We ran DFT-PBEsol on Rb2Al2As2O7 in Imm2 and found that its effective mass of electrons is 1.16 m0.
We ran DFT-PBEsol on InAl2Ga3N6 in P1 and found that its effective mass of electrons is 0.20 m0.
When InAlSTe in C2 is calculated with revTPSS (remark: doubtful: the gap is so narrow that the bands may be inverted), the effective mass of electrons is 0.36 m0.
When MgZnF4 in I41md is calculated with r2SCAN+D4, the effective mass of electrons is 0.51 m0.
We ran DFT-r2SCAN on RbNaF2 in P4/mmm and found that its effective mass of electrons is 0.55 m0.
We ran DFT-r2SCAN on CaZnCd2O4 in P-42m and found that its effective mass of electrons is 0.25 m0.
When Hf2SnS2Se4 in Cm is calculated with r2SCAN+rVV10 (remark: doubtful), the effective mass of electrons is 0.61 m0.
We ran r2SCAN+rVV10 on a 2D sheet of 3R-MoS2 (2-layer) (remark: doubtful) and found that its effective mass of electrons is 0.47 m0.
When In2Al2P3As in Amm2 is calculated with DFT-r2SCAN, the effective mass of electrons is 0.32 m0.
When rock-salt NaF in Fm-3m is calculated with revPBE, the effective mass of electrons is 0.58 m0.
When Al3P2As in P3m1 is calculated with PBE+D3(BJ), the effective mass of electrons is 0.33 m0.
We ran mBJ on Mg8TeS3Se4 in R-3m and found that its effective mass of electrons is 0.33 m0.
When In6AlGaN8 in Cm is calculated with DFT-PBEsol, the effective mass of electrons is 0.05 m0.
We ran DFT-r2SCAN on Ag2Mg4Ga2Se7S in Pm and found that its effective mass of electrons is 0.19 m0.
We ran DFT-PBE on InGa3PAs2Sb in Pmm2 (remark: doubtful: the gap is so narrow that the bands may be inverted) and found that its effective mass of electrons is 0.03 m0.
When Mg3Cd3Zn6Se11S in P31m is calculated with DFT-PBEsol, the effective mass of electrons is 0.10 m0.